Formula  Space group  Method  Result
TmPtGe  Pnma, orthorhombic  r²SCAN  mean Bader basin volume (Tm) 14.6 Å³; mean Bader basin volume (Pt) 24.3 Å³; mean Bader basin volume (Ge) 17.2 Å³
C12H10CuN6O3  P-1, triclinic  r2SCAN+rVV10  mean Bader basin volume (Cu) 10.6 Å³; mean Bader basin volume (C) 9.3 Å³; mean Bader basin volume (O) 16.5 Å³; mean Bader basin volume (N) 13.3 Å³; mean Bader basin volume (H) 5.0 Å³
Zr2MnAl3  R-3m  r²SCAN  mean Bader basin volume (Zr) 17.1 Å³; mean Bader basin volume (Mn) 19.0 Å³; mean Bader basin volume (Al) 17.2 Å³
NiSnTaO6  P42nm, tetragonal  r2SCAN+U  mean Bader basin volume (Ni) 7.7 Å³; mean Bader basin volume (Sn) 9.8 Å³; mean Bader basin volume (Ta) 9.0 Å³; mean Bader basin volume (O) 12.4 Å³
NdCuIn  P-62m, hexagonal  r²SCAN  mean Bader basin volume (Nd) 21.5 Å³; mean Bader basin volume (Cu) 20.4 Å³; mean Bader basin volume (In) 25.4 Å³
FeRh2  P-3m1, trigonal  r²SCAN  mean Bader basin volume (Fe) 10.6 Å³; mean Bader basin volume (Rh) 14.9 Å³
GeVO4  I41md  r2SCAN+U  mean Bader basin volume (Ge) 6.0 Å³; mean Bader basin volume (V) 6.8 Å³; mean Bader basin volume (O) 11.1 Å³
K2AsH  Cmcm, orthorhombic  r2SCAN+rVV10  mean Bader basin volume (K) 25.3 Å³; mean Bader basin volume (As) 54.2 Å³; mean Bader basin volume (H) 12.0 Å³
Ba2SrOsO6  I4/m, tetragonal  r²SCAN  mean Bader basin volume (Ba) 23.8 Å³; mean Bader basin volume (Sr) 15.2 Å³; mean Bader basin volume (Os) 9.9 Å³; mean Bader basin volume (O) 14.0 Å³
Y5FeAg2  Pbam  r²SCAN  mean Bader basin volume (Y) 19.6 Å³; mean Bader basin volume (Fe) 35.0 Å³; mean Bader basin volume (Ag) 35.6 Å³
Y4GaSiN  Cmcm, orthorhombic  r²SCAN  mean Bader basin volume (Y) 16.9 Å³; mean Bader basin volume (Ga) 39.3 Å³; mean Bader basin volume (Si) 39.5 Å³; mean Bader basin volume (N) 14.9 Å³
Mg6Zn2Al  Immm, orthorhombic  r²SCAN  mean Bader basin volume (Mg) 9.0 Å³; mean Bader basin volume (Zn) 38.2 Å³; mean Bader basin volume (Al) 50.0 Å³
La2Zn2N3  C2/m, monoclinic  r²SCAN  mean Bader basin volume (La) 18.7 Å³; mean Bader basin volume (Zn) 13.6 Å³; mean Bader basin volume (N) 14.1 Å³
Ag3Ga4  P-1, triclinic  r²SCAN  mean Bader basin volume (Ag) 18.4 Å³; mean Bader basin volume (Ga) 16.8 Å³
ScZrIn3  P21/c, monoclinic  r²SCAN  mean Bader basin volume (Sc) 13.5 Å³; mean Bader basin volume (Zr) 19.0 Å³; mean Bader basin volume (In) 26.9 Å³
Sr2Ag2Zn  C2/m, monoclinic  r²SCAN  mean Bader basin volume (Sr) 22.2 Å³; mean Bader basin volume (Ag) 34.6 Å³; mean Bader basin volume (Zn) 23.9 Å³
Zr5Co2Bi  I4/mcm, tetragonal  r²SCAN  mean Bader basin volume (Zr) 17.4 Å³; mean Bader basin volume (Co) 21.1 Å³; mean Bader basin volume (Bi) 35.1 Å³
SrMg3Zn2  C2/m  r²SCAN  mean Bader basin volume (Sr) 22.6 Å³; mean Bader basin volume (Mg) 11.5 Å³; mean Bader basin volume (Zn) 44.0 Å³
CrCo5Al6  Cmmm  r²SCAN  mean Bader basin volume (Cr) 14.5 Å³; mean Bader basin volume (Co) 18.6 Å³; mean Bader basin volume (Al) 5.8 Å³
Rb2Hg2PuTe4  C2/m, monoclinic  r2SCAN+rVV10  mean Bader basin volume (Rb) 30.1 Å³; mean Bader basin volume (Hg) 27.5 Å³; mean Bader basin volume (Pu) 23.9 Å³; mean Bader basin volume (Te) 45.6 Å³
CaPt5Sb  R-3, rhombohedral  r²SCAN  mean Bader basin volume (Ca) 12.7 Å³; mean Bader basin volume (Pt) 19.5 Å³; mean Bader basin volume (Sb) 17.9 Å³
CaGaB3O7  Cmme, orthorhombic  r²SCAN  mean Bader basin volume (Ca) 12.1 Å³; mean Bader basin volume (Ga) 7.0 Å³; mean Bader basin volume (B) 1.2 Å³; mean Bader basin volume (O) 11.8 Å³
Ba8Pt3As  R-3m, rhombohedral  r2SCAN+rVV10  mean Bader basin volume (Ba) 46.6 Å³; mean Bader basin volume (Pt) 45.0 Å³; mean Bader basin volume (As) 46.3 Å³
Nb(O2)F5  Imm2, orthorhombic  r2SCAN+rVV10  mean Bader basin volume (Nb) 9.2 Å³; mean Bader basin volume (O) 15.3 Å³; mean Bader basin volume (F) 15.6 Å³
ScMg2ZrAg2Au2  P-4m2, tetragonal  r²SCAN  mean Bader basin volume (Sc) 11.4 Å³; mean Bader basin volume (Mg) 6.0 Å³; mean Bader basin volume (Zr) 14.7 Å³; mean Bader basin volume (Ag) 25.0 Å³; mean Bader basin volume (Au) 30.6 Å³
SmCr2Si2  I4/mmm, tetragonal  r²SCAN  mean Bader basin volume (Sm) 18.2 Å³; mean Bader basin volume (Cr) 13.7 Å³; mean Bader basin volume (Si) 21.0 Å³
NiIrSn2  Pmma, orthorhombic  r²SCAN  mean Bader basin volume (Ni) 14.7 Å³; mean Bader basin volume (Ir) 21.2 Å³; mean Bader basin volume (Sn) 18.9 Å³
C16H13ClOS  Cc, monoclinic  r2SCAN+rVV10  mean Bader basin volume (C) 10.4 Å³; mean Bader basin volume (H) 6.1 Å³; mean Bader basin volume (O) 19.2 Å³; mean Bader basin volume (S) 26.7 Å³; mean Bader basin volume (Cl) 32.8 Å³
Ta5Nb4Au  P4/mmm, tetragonal  r²SCAN  mean Bader basin volume (Ta) 18.0 Å³; mean Bader basin volume (Nb) 17.0 Å³; mean Bader basin volume (Au) 21.7 Å³
Li2PmErSe4  P2/m, monoclinic  r²SCAN  mean Bader basin volume (Li) 4.1 Å³; mean Bader basin volume (Pm) 18.7 Å³; mean Bader basin volume (Er) 15.6 Å³; mean Bader basin volume (Se) 36.6 Å³
BaLa2VN4  Cmcm, orthorhombic  r²SCAN  mean Bader basin volume (Ba) 26.1 Å³; mean Bader basin volume (La) 20.1 Å³; mean Bader basin volume (V) 8.8 Å³; mean Bader basin volume (N) 16.8 Å³
Y2RuIrGa4  Amm2, orthorhombic  r²SCAN  mean Bader basin volume (Y) 15.1 Å³; mean Bader basin volume (Ru) 21.9 Å³; mean Bader basin volume (Ir) 24.5 Å³; mean Bader basin volume (Ga) 17.3 Å³